Calculated properties

[LDA] SnSiGe2 (R3m), substitutional B impurity at the Si site, 14.3% B doping: DOS near E_F (about ±0.4 eV) = 0.129 states/eV per atom